compound & symmetry & system & method & m_e* [m₀] \\
\hline
ordered GaTe0.5Se0.5 & C2/m, #12 & free-standing 2D crystal, N = 2 layers & rVV10 & 0.13 \\